Calculated properties

crystal  space group  method  calculated least direct gap [eV]  calculated band gap with spin-orbit coupling [eV]
orthorhombic Rb2CoSe2  Ibam  HSE06 hybrid DFT  3.44  3.31